Simulation summary

* an isolated pair of neutral Sc and Br atoms, lowest electronic state found, head-on collision, by centre-of-mass energy: scalar-relativistic MP2 (remark: not checked against measurements) distance of closest approach at 1 eV 1.783 Å, distance of closest approach at 3 eV 1.715 Å, distance of closest approach at 10 eV 1.563 Å, distance of closest approach at 30 eV 1.345 Å, distance of closest approach at 300 eV 0.793 Å, distance of closest approach at 1000 eV 0.543 Å
* short-circuited TiN(001)/PbTiO₃(001)/TiN(001) heterostructure with PbTiO₃ in the tetragonal P4mm phase, 16 cation planes thick, ending in TiO2 below and PbO above, rock-salt TiN strained to fit the film, abrupt single-domain model, polarized toward the top interface: r2SCAN+rVV10 (remark: not checked against measurements; the electrode is strained by up to 8.1%; carriers spilled into the film in r2SCAN+rVV10, so barriers and fields reflect a pinned band edge, not the interface) P_⊥(mid-film)/P_⊥(bulk) 96 %
* the gas-phase dissociative electron attachment e⁻ + SiF4(PMe3) → SiF4⁻ + PMe3: PBE0-D3(BJ)//ωB97X-D3(BJ) (remark: not checked against measurements) thermochemical threshold at 0 K 0.54 eV
* H-Ge(100) surface (2×1, 1 H on each dimer atom), etch step (*Ge)2(*GeH)GeH + H2O(g) → (*Ge)2(*GeH)Ge(OH) + H2(g) (H2O replacing H), 1.28 nm² slab model: HSE06-D3(BJ)//r2SCAN+rVV10 (remark: not checked against measurements) ΔE_ads prior to reaction (< 0 when bound) -0.24 eV, energy of reaction for infinitely separated reactants and products 0.12 eV, ΔE (separated reactants → adsorbed products) 0.04 eV, E_des of the gaseous product 0.08 eV
* gaseous Fe(PF3), name: (trifluorophosphine)iron: r2SCAN-D4//ωB97X-D3(BJ) (remark: the triplet is spin-contaminated, so the true gap may differ much; a ground state's spin is unsure) electronic energy difference (triplet minus quintet) 0.31 eV
* W(100) without adsorbates, one impact of a neutral 8 eV He atom, incidence ⊥ surface, two top-layer W atoms 1.65 and 1.80 Å off the incident axis, slab T = 0 K, depth from the top host atom (+ below, − above): r2SCAN molecular dynamics (remark: one trajectory, not a mean) ΔE_pot(t = 22.4 fs) 7.49 eV, ΔE_pot(t = 28.7 fs) 3.51 eV, ΔE_pot(t = 33 fs) 1.66 eV, ΔE_pot(t = 36.7 fs) 0.81 eV, ΔE_pot(t = 43.8 fs) 0.35 eV, ΔE_pot(t = 47.3 fs) 0.35 eV
* trimolybdenum silicide (space group Pm-3n), fluorine trapped by the silicon vacancy, F coordinated by 5 Mo, vacancy formation energy included, F referenced to F₂ gas and removed Si to elemental Si: r2SCAN+rVV10 on rescaled r2SCAN geometries (remark: not checked against measurements) solution energy without ZPE correction 2.53 eV, heat of solution with the ZPE correction calculated in r2SCAN 2.55 eV
* amorphous Ga-Zn oxide (Ga:Zn = 5:1), O vacancy (charge +1; the missing O was bonded to 3 Ga; nearest metals Ga at 2.0 Å, Ga at 2.4 Å, Ga at 2.5 Å, Ga at 3.1 Å and Zn at 3.5 Å): LAK on r2SCAN geometries (remark: not checked against measurements; a learned potential made the glass; this form is never the stable one in HSE06) standard deviation of the full EPR spectrum due to In, Ga and H hyperfine splittings 160.4 mT, standard deviation of the complete electron paramagnetic resonance line shape from hyperfine coupling to all indium, gallium and hydrogen nuclei but the single largest contributor 5.6 mT, spin-density participation ratio normalised to a cell of about 170 atoms 0.021
* (0001)-oriented α-Al₂O₃ with its surface hydroxylated to 15.3 bridging OH per nm², C atom (in C3H8HfN; bonded to 3 H and C) of the adsorbed product of the step O-H* + (O)2Hf(NEtMe)2* → (O)3Hf(NEtMe)* + HNEtMe (earlier: Hf(NEtMe)4 binds at O-H and loses NEtMe as HNEtMe, then the grafted group loses NEtMe as HNEtMe to another O-H), coverage 0.73 × 10¹⁴ cm⁻²: r2SCAN ΔSCF on r2SCAN+rVV10 geometries (remark: its lab check passed, but had no case like this; the product may have lower forms) C 1s XPS peak position on a binding-energy scale zeroed at the adsorbate-free surface's vacuum level and calibrated with one measured line 289.09 eV
* Si(001)-(2×1):H at −3.0% in-plane strain, neutral Pb atom on Si's site, lateral cell size 2.22 nm²: r2SCAN+rVV10 (remark: its k-points omit Γ, so the gap may be too wide) highest occupied level of the slab (with Pb in the third atomic layer (between the dimer rows), relative to vacuum) -4.86 eV, lowest unoccupied level of the slab (with Pb in the third atomic layer (between the dimer rows), relative to vacuum) -3.74 eV, highest occupied level of the slab (with Pb in the third atomic layer (under a dimer row), relative to vacuum) -4.88 eV, lowest unoccupied level of the slab (with Pb in the third atomic layer (under a dimer row), relative to vacuum) -3.77 eV
* C (space group Fd-3m), In on C's site, in its lowest form at each charge: HSE06 diagonal component of the isotropic elastic dipole tensor, P_11 = P_22 = P_33 (charge state -1, E_F at VBM, positive for lattice expansion) 47.8 eV
* a-Si₃N₄ with 4.3 NH₂/nm² and 4.3 NH/nm², MoO2Cl2 adsorbed on a full inhibitor layer of benzoic acid (bound by PhCOOH + NH2* → C7H5O2* + NH3; 4.3 per nm²), slab cell with a surface area of 1.16 nm²: r2SCAN+rVV10 (remark: one patch of a glass that a learned potential made; the slab has a lower form) d_min(Mo_molecule–H_inhibitor) 3.23 Å, height of the precursor's Mo relative to the undisturbed layer's topmost non-H atom 1.5 Å, Q_Bader(adsorbate) -0.02 e
* w-aluminum nitride, Mo-for-Al substitution (Mo_Al), +3 charge state, 1 × 10²⁰ defects per cm³, excluding scattering by free carriers, isotropic average: PBEsol (partly with r2SCAN force constants) + T-matrix and Boltzmann transport (remark: the same calculation in r2SCAN missed its lab check on dopants that give free carriers; the defect's scattering is probably a little low; from a small supercell, whose images affect the defect strongly) lattice thermal conductivity suppression (1 − κ_L/κ_L,0) at 300 K 65 %, thermal resistivity increment ΔW (300 K) 6.0 m K/kW
* one Mo atom on free-standing monolayer 1H-MoSe2 with a vacancy of one Mo and all its six Se neighbours: RPBE on r2SCAN+rVV10 geometries (remark: the same calculation in r2SCAN+rVV10 missed its lab check; the empty opening is metastable) binding energy at the most stable site, relative to the free atom (positive = bound) 6.79 eV, saddle-point energy for permeation relative to the free atom -5.90 eV, energy relative to an adatom on the pristine sheet at its deepest site -6.32 eV, energy of the penetration transition state referenced to the adatom on the pristine sheet -5.43 eV
* a-InGaZnO (In:Ga:Zn = 1:1:2), O atom (neighbours Ga at 1.89 Å (which has 4 O), Zn at 1.97 Å (4 O), Zn at 2.01 Å (4 O), Zn at 2.04 Å (4 O); 2.21 Å from the defect) at an O vacancy (charge +2; the missing O was bonded to 2 Ga and 1 Zn; nearest metals Ga at 1.7 Å, Zn at 1.9 Å, Ga at 1.9 Å, Zn at 3.3 Å and In at 3.3 Å), broadened by 1 eV, energy scale aligned to the experimental peak of ZnO: r2SCAN with a full core hole (remark: not checked against measurements; a learned potential made the glass; the structure isn't a minimum in HSE06; includes a lasting rearrangement of the glass) σ_peak (O K-edge absorption, 1st of 2 peaks) 1.47 Mb, oxygen K-edge photoabsorption cross section at peak 2 of 2 0.38 Mb
* a-InGaZnO (In:Ga:Zn = 1:3:2), Ga atom (bonded to 4 O; 3.43 Å from the defect) at an O vacancy (charge +2; the missing O was bonded to 2 Ga and 1 Zn; nearest metals Ga at 2.3 Å, Zn at 2.7 Å, Ga at 3.2 Å, Ga at 3.4 Å and Zn at 3.5 Å): HSE06 on r2SCAN geometries (remark: such values missed their lab check; a learned potential made the glass; the sign means little, as η is near 1) ⁷¹Ga quadrupolar coupling constant C_Q 9.6 MHz
* InGaZnO₄ in the amorphous state, O atom (neighbours Zn at 1.96 Å (which has 4 O), Ga at 2.03 Å (5 O), In at 2.13 Å (5 O), In at 2.29 Å (6 O); 2.71 Å from the defect) at an O vacancy (charge +2; the missing O was bonded to 1 In, 1 Ga and 2 Zn; nearest metals Zn at 2.2 Å, Zn at 2.4 Å, In at 2.4 Å, Ga at 3.0 Å and In at 3.6 Å), broadened by 1 eV, energy scale aligned to the experimental peak of ZnO: LAK with a full core hole on r2SCAN geometries (remark: not checked against measurements; a learned potential made the glass; includes a lasting rearrangement of the glass) σ_peak (O K-edge absorption, 1st of 3 peaks) 1.08 Mb, oxygen K-edge photoabsorption cross section at peak 2 of 3 0.51 Mb, O K-edge absorption cross section at the 3rd of 3 peaks 0.56 Mb
* gas-phase abstraction reaction of Ga(C₂H₅)₃ with OH to give Ga(CH₃CH)(C₂H₅)₂ and H₂O: ωB97X-D3(BJ) molar reaction entropy Δ_rS at T = 298 K and p = 1 bar 15.9 J/(mol K), zero-point energy correction to the reaction enthalpy 0.0 kJ/mol
* t-phase HfO₂ (space group P42/nmc) with 3.12 cation% In and 3.12 cation% Nb, cell and ions relaxed to zero stress, single Hf₃₀InNbO₆₄ SQS cell: LDA (remark: not checked against measurements) ε_∞ (mean) 5.26
* gaseous Ru(C6H6)(cod), name: (benzene)(1,5-cyclooctadiene)ruthenium: ωB97X-D3(BJ) q_Hirshfeld(Ru) 0.33 e, Hirshfeld charge on the benzene ligand 0.03 e, Hirshfeld charge on the 1,5-cyclooctadiene ligand -0.36 e
* SrCu2Sb2 (space group P4/nmm), r2SCAN structure: LAK average Fermi velocity 8.95 ×10⁵ m/s
* 2×1-reconstructed silicon (001) surface passivated with chlorine, reaction AsH3(g) + Cl* → AsH2* + HCl(g) (exchange with a surface group; the two bonds swap partners) at a surface Ge atom next to Si, lateral cell size 2.36 nm²: transition-state theory on RPBE//r2SCAN+rVV10 (remark: not checked against measurements) base-10 logarithm of the forward reaction rate (s⁻¹ per vacant site) for the gaseous reactant at 1 Torr and 400 °C -10.2, base-10 logarithm of the forward reaction rate (s⁻¹ per vacant site) for the gaseous reactant at 1 Torr and 600 °C -7.2, base-10 logarithm of the forward reaction rate (s⁻¹ per vacant site) for the gaseous reactant at 1 Torr and 800 °C -5.3, base-10 logarithm of the forward reaction rate (s⁻¹ per vacant site) for the gaseous reactant at 1 Torr and 1000 °C -3.9
* reaction Ru(acac)* → Ru* + acac* on Ru(10-15), acac: acetylacetonate: harmonic transition-state theory on optB88-vdW//rev-vdW-DF2 (remark: the same calculation in rev-vdW-DF2 missed its lab check on barriers) log10 of the rate constant of the forward reaction in s⁻¹ at 200 °C 7.0, log10 of the rate constant of the forward reaction in s⁻¹ at 300 °C 8.0, log10 of the rate constant of the forward reaction in s⁻¹ at 400 °C 8.6, log10 of the reverse rate constant in s⁻¹ at 300 °C, per site at unit coverages 7.1
* reaction CoCl₂(PH₃)(g) + e⁻ → CoCl(PH₃)(g) + Cl⁻(g): PBE0-D3(BJ)//ωB97X-D3(BJ) (remark: not checked against measurements) thermochemical threshold at 0 K -0.07 eV